DFT results

CCSD(T)//ωB97X-D3(BJ) predicts that ion-pair production in the gas phase (e + RuF4 → RuF3⁺ + F⁻ + e) (remark: not checked against measurements; a ground state's spin is unsure) has a thermochemical threshold at 0 K of 10.85 eV. r2SCAN+rVV10//rev-vdW-DF2 predicts that the reaction Mo(N(CH3)2)4* → Mo(N(CH3)2)3* + N(CH3)2* on Mo(110) precovered with 4.6 O per nm² (1.75 nm² cell) (remark: the same calculation in rev-vdW-DF2 missed its lab check on clean surfaces' barriers; the barrier may be too high, as the path starts above the reactants' lowest state; the saddle has no imaginary mode on a rigid slab) has an activation energy from the adsorbed reactant of 0.41 eV, a TS energy vs. gas-phase reactant of -3.60 eV and a ΔETS relative to the clean surface (gas-phase reference for both) of 0.75 eV. HSE06-D3(BJ)//r2SCAN+rVV10 gives the reaction LaI2* + F* + HI(g) → LaI3* + HF(g) at a top La atom (originally bonded to 9 F) on (0001) facet of LaF3 (1.33 nm² surface cell) (remark: not checked against measurements) a ΔE of ligand uptake of -0.37 eV. ωB97X-D3(BJ) gives gaseous WCl3 (name: tungsten trichloride) a Hirshfeld charge on W of 0.42 e, a partial charge per Cl atom (Hirshfeld) of -0.14 e, a Hirshfeld ρs(W) of 2.65 and a Hirshfeld spin on each Cl of 0.12. PBE0-D3(BJ) predicts that the gas-phase reaction TaCl4(NH2) → TaCl4 + NH2 (remark: not checked against measurements) has a bond dissociation enthalpy, ΔH_298 of 346.2 kJ/mol and a ΔS(298 K, 1 bar) for the reaction of 170 J/(mol K). r2SCAN+rVV10 on rev-vdW-DF2 geometries gives an ordered monolayer of the phosphonic acid C7H9O3P (R-PO(OH)2 → RPO3H* + H*, R = benzyl, H* on a surface anion) on bare (111) surface of Cu2O (3.23 molecules/nm², 1 per cell) (remark: not checked against measurements; a non-stoichiometric surface may be more stable; includes a rearrangement of the surface) a grafting energy per molecule from the vapour onto the ungrafted surface (favourable when negative) of -2.78 eV. r2SCAN + Boltzmann transport with a constant mean free path predicts that ZrIn3 in #139 (r2SCAN-optimized geometry) (remark: not checked against measurements) has a transverse orbital magnetoresistance Δρ/ρ at Bλ = 100 T nm (averaged over three axes) of 1.6 %, a transverse orbital magnetoresistance Δρ/ρ at Bλ = 1000 T nm (averaged over three axes) of 48 %, a three-axis-averaged longitudinal orbital magnetoresistance at Bλ = 100 T·nm of 1.0 % and a three-axis-averaged longitudinal orbital magnetoresistance at Bλ = 1000 T·nm of 26 %. r2SCAN ΔSCF gives a substitutional antimony impurity at the tin site in cassiterite (tin dioxide) (charge +1, atom: O with 1 Sb at 2.00 Å and 2 Sn at 2.11 Å, 2.0 Å from the defect) (remark: such values missed their lab check) an O 1s XPS chemical shift relative to the defect-free host of 0.76 eV, an initial-state contribution to the O 1s core-level shift relative to the perfect crystal of 0.82 eV and a final-state contribution to the O 1s core-level shift relative to the perfect crystal of -0.06 eV. r²SCAN predicts that an In atom (neighbours O at 2.04, 2.09, 2.09 and 2.52 Å; H at 1.75 Å; nearest metal Zn at 3.05 Å; 1.75 Å from the defect) at an O vacancy holding two H (charge 0; as two H on metals; the missing O was bonded to 1 In, 1 Ga and 1 Zn; nearest metals Ga at 2.0 Å, Zn at 2.2 Å, In at 2.2 Å, Ga at 3.0 Å and Zn at 3.7 Å) in underdense amorphous InGaZnO4 of density 4.75 g/cm³ (remark: such values missed their lab check, which had only other elements; a learned potential made the glass) has a nuclear quadrupole interaction constant C_Q(¹¹⁵In) of -285 MHz and an asymmetry parameter η of the electric field gradient tensor of 0.60. r2SCAN+rVV10//rev-vdW-DF2 gives surface decomposition of CHNH* to HCN* + H* on the Al termination of θ-CuAl2(001) (remark: the same calculation in rev-vdW-DF2 missed its lab check) an activation energy from the adsorbed reactant of 1.85 eV. RPBE ΔSCF on r2SCAN+rVV10 geometries gives an O atom (bonded to S, and to Al of the surface) of intact adsorbed SO2 on clean (110) surface of RuAl (adsorbed at a surface density of 1.00 × 10¹⁴ per cm²) (remark: its lab check passed, but had no case like this) an O 1s BE (vs. EF, one-point calibration to experiment) of 530.20 eV. r2SCAN-D4//ωB97X-D3(BJ) predicts that the product complex for the gas-phase abstraction reaction NbF5 + CH3 → NbF4 + CH3F (multiplicity: doublet) (remark: not checked against measurements) has a relative enthalpy at 298 K (vs. separated reactants) of 56.5 kJ/mol.